[B3LYP] Zn2Mg2S3Se in P1, #1, ordering with P1 symmetry, 67% of pairs unlike: calculated bandgap = 3.77 eV
[HSE06@PBE] AlGaIn4N6 in Cm, #8, ε_[001] = +1%, uniaxial: calculated bandgap = 1.31 eV
[HSE06@PBE] cubic SrF2 in Fm-3m, #225, +1.6% (110) biaxial strain, out-of-plane dimension fixed: calculated bandgap = 8.91 eV
[HSE06] Ag2S in Cmcm, -1% biaxial strain in the (001) plane: calculated bandgap = 2.23 eV [experiment: unstrained Ag2S (P21/c): band gap = 1.1 eV (approximate)]